Simulation summary

crystal, space group, method, hole mass (harmonic mean over directions) [m_e]
Ag2CuAsO4, P1, r2SCAN meta-GGA, 2.871